{"compound": "IrRh3", "space_group": "Pm-3m, no. 221", "method": "r2SCAN meta-GGA", "lattice parameter a [Å]": 3.815, "mass per unit volume [g/cc]": 14.97, "avg. NN distance rNN [Å]": 2.698}
{"compound": "LiZr2Mo", "space_group": "P4/mmm", "method": "GGA-PBEsol", "remark": "doubtful: it relaxed to a cell whose proportions differ from the given one's by over 8%", "volume per atom [Å³/atom]": 18.7}